rev-vdW-DF2 predicts that a nanosheet of GeSc$_{2}$Se$_{4}$ (biaxial strain ε$_{∥}$ = -1.5%) has an elastic strain energy of 3.956 meV atom⁻¹ and a mean in-plane 2D stress (positive = tensile) of -2.319 N/m.

DFT-PBEsol predicts that hexagonal LaInGe (P$\bar{6}$m2) has a density of electronic states g(E) within roughly 0.2 eV on either side of the Fermi level of 0.230 states/eV per atom and an avg. Fermi velocity v$_{F}$ of 5.392 10⁵ m/s.

rev-vdW-DF2 gives tetragonal SnMgS$_{2}$ (P4mm) (remark: doubtful) a c lattice constant of 4.085 Å.

DFT-PBE predicts that α-GeTe ([0001] axis strained uniaxially by +2.4%) has an elastic strain energy of 0.974 meV atom⁻¹ and a uniaxial normal stress (compression negative) of 0.611 GPa.

DFT (LDA) predicts that trigonal In$_{6}$As$_{5}$N (P31m) has an average volume per atom of 25.0 Å3/atom.

PET-MAD-S 1.6 (machine-learned potential) predicts that trigonal PbZnS$_{2}$ (P3m1) (in the unit cell of HgZnS$_{2}$) has a lowest zone-center optical phonon frequency (negative if imaginary) of -31.71 cm^-1.

DFT-PBE gives orthorhombic TaRuO$_{4}$ (Cmmm) (remark: doubtful) a lowest zone-center optical phonon frequency (negative if imaginary) of 43.76 cm^-1.

DFT (LDA) gives tetragonal Co$_{3}$Pt$_{2}$Ni$_{3}$ (P$\bar{4}$m2) (+1.6% isotropic strain within the (001) plane) an average volume per atom of 11.5 Å3/atom.

GFN1-xTB (tight binding) predicts that rhombohedral Ga$_{5}$Al$_{2}$P$_{2}$As$_{5}$ (R3m) ([1$\bar{1}$00] axis strained uniaxially by -1.5%) has an average volume per atom of 22.8 Å3/atom.

DFT-PBEsol gives orthorhombic TaNb$_{5}$N$_{6}$ (Pmm2) (-0.5% isotropic strain within the (100) plane) a unit-cell edge length a of 2.940 Å, a unit cell dimension b of 8.525 Å, a c lattice constant of 5.042 Å, a D$_{calc}$ of 9.584 g cm⁻³, a mean NN distance of 2.202 Å and a min. Ta–1NN distance of 2.195 Å.

PET-OMat-S (machine-learned potential) predicts that TiCoSi (P-62m) (-3.6% biaxial strain in the (11-20) plane) has an average volume per atom of 12.5 Å3/atom.

DFT-PBEsol predicts that monoclinic MnNi$_{3}$O$_{4}$ (P2/m) (+1% isotropic strain within the (001) plane) has an average volume per atom of 9.2 Å3/atom.

DFT-PBEsol predicts that orthorhombic HfZr$_{2}$TiN$_{4}$ (Pmm2) (+3% biaxial strain in (001), no Poisson relaxation) has a density of electronic states g(E) within roughly 0.2 eV on either side of the Fermi level of 0.381 states/eV per atom, an elastic strain energy of 37.32 meV atom⁻¹ and a mean in-plane normal stress in the tension-positive convention of 16.98 GPa.

DFT-PBEsol gives Ba2ZrSnO6 (P4/mmm) (+2.4% biaxial strain in the (110) plane) an elastic strain energy of 15.36 meV atom⁻¹ and a mean in-plane normal stress in the tension-positive convention of 7.090 GPa.

PBE+D3(BJ) predicts that CaCO3 (Pnma) (-1% biaxial strain in the (010) plane) (remark: doubtful) has an orientationally averaged effective hole mass (harmonic average) of 2.855 m_0.

PET-MAD-S 1.6 (machine-learned potential) predicts that hexagonal close-packed Ir (remark: without LO-TO splitting) has a highest-frequency Γ mode without LO–TO splitting of 202 cm^-1.